Simulation summary

PbCdSn2TeSe3 [Fmmm] by MACE-MPA-0 (machine-learned potential) → maximum phonon frequency at Γ (simulation cell) 137.6 cm⁻¹, total energy with respect to the Pmmm-ordered phase -0.239 meV/atom
S$_3$SnSr$_2$ [C2/m, monoclinic] by SevenNet-l3i5 (machine-learned potential) → maximum phonon frequency at Γ (simulation cell) 226.6 cm⁻¹, total energy with respect to the Immm-ordered phase 14.32 meV/atom
CdNaRbTe$_2$ [Cm, monoclinic] by MACE-MPA-0 (machine-learned potential) → maximum phonon frequency at Γ (simulation cell) 200.3 cm⁻¹, total energy with respect to the I$\bar{4}$m2-ordered phase 3.675 meV/atom
F$_6$K$_2$LaNa [P4/mbm, tetragonal] by PET-MAD-S 1.6 (machine-learned potential) → maximum phonon frequency at Γ (simulation cell) 503.8 cm⁻¹, total energy with respect to the I4/m-ordered phase 36.65 meV/atom